DFT-PBEsol gives the cesium uranium oxide Cs₂U₂O₇ (C2/m, no. 12) (gap: HSE06, wavelength: 589, thickness: 500) a theoretical E_P at the smallest direct gap of 0.00 eV.

DFT-r2SCAN gives TaAu2 (P6/mmm) a calculated density of 18.59 g cm⁻³, a formation energy ΔE_cp relative to the most competing phases of 43 meV per atom, a cohesive energy (E_coh) of 4.99 eV atom⁻¹ and a density of states at the Fermi level of 0.27 per eV per atom.

optB88-vdW gives the potassium tin phosphide K₂SnP₂ (Ibam, no. 72) a net magnetization of 0.00 μB/atom.

r²SCAN, for the best-conducting or the mean polarisation predicts that the nickel telluride Ni₅Te₄ (Pmm2, no. 25) (wavelength: 633, thickness: 10) (remark: above a zero of ε1 at 3.15 eV that is too damped to count) has a first plasmon energy E_p (best-conducting or mean polarisation) of 17.49 eV.